First-principles data

Formula & Symmetry & Case & Theory & Remark & Surface energy [J/m²] \\
\hline
(001) Ni2Cu surface & I4_1/amd & 15.7 Å film & DFT-r2SCAN & - & 2.1 \\
(10-10) Pb2Sn2S3Se surface & R-3m & 3.6 Å film & SOGGA & doubtful: it includes the strain energy of another functional's geometry & 0.5 \\
(100) Fr2SnI4 surface & I4/mmm & 9.2 Å film & DFT-PBEsol & - & 0.1 \\
(10-10) URuGa surface & P-62m & 11.6 Å film & MACE-MPA-0 (machine-learned potential) & - & 1.6 \\
(11-20) Cd5STe4 surface & R3m & 4.5 Å film & DFT-r2SCAN & - & 0.2 \\
(11-20) Co2AuCu3Sn6 surface & P312 & 10.6 Å film & DFT-PBEsol & - & 1.1 \\
(110) HfTiCu surface & P4/nmm & 10.8 Å film & DFT-PBEsol & - & 2.1 \\
(10-10) Sc3Ga4Ge2 surface & P-62m & 11.9 Å film & DFT-PBEsol & - & 1.1 \\
(001) AuCu3In surface & Imma & 12.7 Å film & r2SCAN+SOC & doubtful: it includes the strain energy of another functional's geometry & 1.2 \\
(010) Ca2MnBiO6 surface & C2/m & 5.6 Å film & MACE-MPA-0 (machine-learned potential) & not the ground state & 0.8 \\
TiV2Mn & Immm & (100) surface, 8.8 Å film & DFT (LDA) & doubtful: it includes the strain energy of another functional's geometry & 3.1 \\
(110) Ag4CuAl3 surface & P2/m & 7.4 Å film & N12 & doubtful: it includes the strain energy of another functional's geometry & 0.9 \\
(001) Au4Cu2Zn3 surface & C2/m & 5.9 Å film & DFT-HSE06 & doubtful: it includes the strain energy of another functional's geometry & 0.9 \\
(100) MgPt5Pd2 surface & I4/mmm & 3.9 Å film & r2SCAN+SOC & doubtful: it includes the strain energy of another functional's geometry & 2.0 \\
(100) Fr2WOCl5 surface & I4mm & 10.7 Å film & PET-MAD-S 1.6 (machine-learned potential) & - & 0.2 \\
(001) Ag4Cu3 surface & C2/m & 22.6 Å film & HISS & doubtful: it includes the strain energy of another functional's geometry & 0.9 \\
(10-10) wurtzite manganese selenide surface & - & 7.2 Å film & PET-OMat-S+D3(BJ) (machine-learned potential) & not the ground state & 0.6 \\
(110) La3IrPt surface & C2/m & 8.2 Å film & MACE-MPA-0 (machine-learned potential) & - & 0.8 \\
(10-10) Zr6CO2 surface & P-31m & 9.7 Å film & DFT-PBEsol & - & 1.8 \\
HfTi3As2P2 & P3m1 & (11-20) surface, 3.6 Å film & DFT-PBEsol & - & 1.4 \\
barium magnesium fluoride (BaMgF4) & Cmc2_1 & (010) surface plane, 7.3 Å film & BEEF-vdW & doubtful: it includes the strain energy of another functional's geometry & 0.4 \\
(10-10) Sc3PtGa5 surface & P-62m & 22.9 Å film & r2SCAN+SOC & doubtful: it includes the strain energy of another functional's geometry & 1.6 \\
(110) half-Heusler TaCoSn surface & - & 10.4 Å film & PET-OMat-S (machine-learned potential) & - & 2.0 \\
(001) BiGaO3 surface & Pcca & 14.9 Å film & DFT-HSE06 & - & 1.4 \\
germanium disulfide (GeS2) & Fdd2 & (100) surface plane, 11.9 Å film & BEEF-vdW & doubtful: it includes the strain energy of another functional's geometry & 0.4 \\
BaGdO2 & R-3m & (11-20) surface, 7.1 Å film & DFT-r2SCAN & - & 0.9 \\
AgZn4 & C2/m & (001) surface, 11.0 Å film & HSE12s & doubtful: it includes the strain energy of another functional's geometry & 0.9 \\
(110) GaAlNP surface & Pmc2_1 & 15.2 Å film & DFT-r2SCAN & - & 0.8 \\
Ru2Ir2Co & R3m & (11-20) surface, 5.3 Å film & DFT-r2SCAN & doubtful & 2.9 \\
(110) Ir5Rh surface & Amm2 & 6.9 Å film & DFT-HSE06 & doubtful: it includes the strain energy of another functional's geometry & 2.8 \\
(110) Ba3MgAg2 surface & P4/mmm & 5.7 Å film & r2SCAN+SOC & doubtful: it includes the strain energy of another functional's geometry & 0.4 \\
(11-20) Na6AsBi surface & P-6m2 & 10.5 Å film & optPBE-vdW & doubtful: it includes the strain energy of another functional's geometry & 0.4 \\